First-principles data

At the r2SCAN+rVV10 with HSE06 band edges level, the face-centered cubic Ag(100)/cubic Cu$_{3}$NbS$_{4}$(100) contact, fit 4 (remark: this method failed a lab check: a barrier's change between two metals on one substrate) shows a barrier height Φ$_{Bn}$ of 0.621 eV and a barrier height Φ$_{Bp}$ of 1.96 eV.